Computed values

Calculations on Ti in an interstitial position (Ti$_{i}$) in ordered Hf$_{0.5}$Zr$_{0.5}$O$_{2}$ in Cmmm with HSE06 (remark: a lower state may be missing; this method missed its lab check on levels) yield a zero phonon line (hole capture at charge +3) of 2.80 eV, a relaxation energy (hole capture at charge +3) of 1.13 eV, a mean phonon energy (hole capture at charge +3) of 72 meV, a lower bound on the Huang Rhys factor (hole capture at charge +3) of 15.8, a classical barrier to nonradiative capture (hole capture at charge +3) of 0.61 eV and an emission peak if radiative (hole capture at charge +3) of 1.67 eV.

Calculations on a Ga atom occupying a Sn lattice site (GaSn) in rutile tin(IV) oxide with HSE06 (remark: a charge may not be stable; not checked against measurements) yield a zero phonon line (electron capture at charge 0) of 2.16 eV, a relaxation energy (electron capture at charge 0) of 1.26 eV, a mean phonon energy (electron capture at charge 0) of 52 meV, a lower bound on the Huang Rhys factor (electron capture at charge 0) of 24.0, a classical barrier to nonradiative capture (electron capture at charge 0) of 0.16 eV and an emission peak if radiative (electron capture at charge 0) of 0.90 eV.

With r²SCAN with HSE06 band edges, we obtain for a Se atom occupying a N lattice site (SeN) in beta-trisilicon tetranitride in P6$_{3}$/m (substitutional on Wyckoff letter c (multiplicity 2), silicon coordination number 3, mean neighbour distance 1.73 Å) (remark: this method missed its lab check on levels) a zero phonon line (hole capture at charge -1) of 3.70 eV, a relaxation energy (hole capture at charge -1) of 1.12 eV, a mean phonon energy (hole capture at charge -1) of 72 meV, a lower bound on the Huang Rhys factor (hole capture at charge -1) of 15.5, a classical barrier to nonradiative capture (hole capture at charge -1) of 1.48 eV and an emission width at 300 K (hole capture at charge -1) of 0.71 eV.

With DD-RSH-CAM, we obtain for an Ag atom occupying an Al lattice site (AgAl) in ordered In$_{0.125}$Al$_{0.875}$N in Cm (chemically ordered alloy, 2a site, 4 N neighbors, mean bond length 1.91 Å) a zero phonon line (electron capture at charge -1) of 2.54 eV, a relaxation energy (electron capture at charge -1) of 0.59 eV, a mean phonon energy (electron capture at charge -1) of 73 meV, a lower bound on the Huang Rhys factor (electron capture at charge -1) of 8.0, a classical barrier to nonradiative capture (electron capture at charge -1) of 1.62 eV and an emission peak if radiative (electron capture at charge -1) of 1.95 eV.

Calculations on Cl in an interstitial position (Cl$_{i}$) in orthorhombic tritantalum pentanitride with r²SCAN with HSE06 band edges (remark: a lower state may be missing) yield a zero phonon line (electron capture at charge 0) of 1.57 eV, a relaxation energy (electron capture at charge 0) of 1.05 eV, a mean phonon energy (electron capture at charge 0) of 40 meV, a lower bound on the Huang Rhys factor (electron capture at charge 0) of 26.2 and a classical barrier to nonradiative capture (electron capture at charge 0) of 0.06 eV.

With DD-RSH-CAM, we obtain for a Ta atom occupying a Cd lattice site (TaCd) in hawleyite (cadmium monosulfide) a zero phonon line (electron capture at charge +3) of 1.35 eV, a relaxation energy (electron capture at charge +3) of 0.41 eV, a mean phonon energy (electron capture at charge +3) of 37 meV, a lower bound on the Huang Rhys factor (electron capture at charge +3) of 11.1, a classical barrier to nonradiative capture (electron capture at charge +3) of 0.55 eV and an emission peak if radiative (electron capture at charge +3) of 0.95 eV.

Calculations on a Ta atom occupying a C lattice site (TaC) in 4H-carborundum (2a site, CN = 4 (Si), d$_{avg}$ = 1.89 Å) with DD-RSH-CAM yield a zero phonon line (electron capture at charge +2) of 1.91 eV, a relaxation energy (electron capture at charge +2) of 0.36 eV, a mean phonon energy (electron capture at charge +2) of 63 meV, a classical barrier to nonradiative capture (electron capture at charge +2) of 1.71 eV, an emission peak if radiative (electron capture at charge +2) of 1.56 eV and an emission width at 300 K (electron capture at charge +2) of 0.38 eV.

Calculations on interstitial Ru in monoclinic HfO2 in P21/c with r²SCAN with HSE06 band edges (remark: a lower state may be missing) yield a zero phonon line (electron capture at charge +2) of 3.04 eV, a relaxation energy (electron capture at charge +2) of 2.06 eV, a mean phonon energy (electron capture at charge +2) of 43 meV, a classical barrier to nonradiative capture (electron capture at charge +2) of 0.12 eV and an emission width at 300 K (electron capture at charge +2) of 0.85 eV.

With HSE06, we obtain for interstitial Ta in YAG (Y3Al5O12) in Ia-3d (remark: a lower state may be missing; an unsure finite-size correction; this method missed its lab check on levels) a zero phonon line (electron capture at charge +5) of 3.34 eV, a relaxation energy (electron capture at charge +5) of 1.15 eV, a mean phonon energy (electron capture at charge +5) of 78 meV, a lower bound on the Huang Rhys factor (electron capture at charge +5) of 14.7, a classical barrier to nonradiative capture (electron capture at charge +5) of 1.05 eV and an emission peak if radiative (electron capture at charge +5) of 2.19 eV.

With r²SCAN with HSE06 band edges + a polaron self-interaction correction, we obtain for a Ti atom occupying an In lattice site (TiIn) in IGZO in R3m (remark: this method missed its lab check on levels) a zero phonon line (hole capture at charge 0) of 2.82 eV, a relaxation energy (hole capture at charge 0) of 0.75 eV, a mean phonon energy (hole capture at charge 0) of 64 meV, a lower bound on the Huang Rhys factor (hole capture at charge 0) of 11.7, a classical barrier to nonradiative capture (hole capture at charge 0) of 1.42 eV and an emission width at 300 K (hole capture at charge 0) of 0.56 eV.

Calculations on Re on Zr's site in monoclinic ZrO2 in P21/c with DD-RSH-CAM yield a zero phonon line (hole capture at charge 0) of 3.32 eV, a relaxation energy (hole capture at charge 0) of 1.43 eV, a mean phonon energy (hole capture at charge 0) of 63 meV, a lower bound on the Huang Rhys factor (hole capture at charge 0) of 22.7, a classical barrier to nonradiative capture (hole capture at charge 0) of 0.63 eV and an emission peak if radiative (hole capture at charge 0) of 1.89 eV.

With r²SCAN with HSE06 band edges, we obtain for Al in an interstitial position (Al$_{i}$) in rhombohedral barium metatitanate in R3m (remark: a lower state may be missing) a zero phonon line (hole capture at charge +2) of 3.39 eV, a relaxation energy (hole capture at charge +2) of 0.85 eV, a mean phonon energy (hole capture at charge +2) of 74 meV, a lower bound on the Huang Rhys factor (hole capture at charge +2) of 11.6, a classical barrier to nonradiative capture (hole capture at charge +2) of 1.89 eV and an emission width at 300 K (hole capture at charge +2) of 0.63 eV.

Calculations on a Sr atom occupying a W lattice site (SrW) in 2H-tungsten(IV) sulfide in P6$_{3}$/mmc with HSE06 (remark: not converged with the cell's size; a lower state may be missing) yield a zero phonon line (hole capture at charge -2) of 0.85 eV, a relaxation energy (hole capture at charge -2) of 0.06 eV, an emission peak if radiative (hole capture at charge -2) of 0.79 eV and an emission width at 300 K (hole capture at charge -2) of 0.13 eV.

With HSE06, we obtain for P in an interstitial position (P$_{i}$) in disilicon dinitride oxide in Cmc2$_{1}$ (remark: a lower state may be missing; this method missed its lab check on levels) a zero phonon line (hole capture at charge -1) of 3.37 eV, a relaxation energy (hole capture at charge -1) of 1.07 eV, a mean phonon energy (hole capture at charge -1) of 68 meV, a lower bound on the Huang Rhys factor (hole capture at charge -1) of 15.8, a classical barrier to nonradiative capture (hole capture at charge -1) of 1.23 eV and an emission peak if radiative (hole capture at charge -1) of 2.30 eV.